monoclinic MnCu₂SiS₃Se (space group Cm), fixed Cu₂CdSiS₃Se cell by PBEsol+DMFT -> largest local d moment surviving at long times in the paramagnet 4.806 μ_B, largest instantaneous d-shell moment m_inst 4.827 μ_B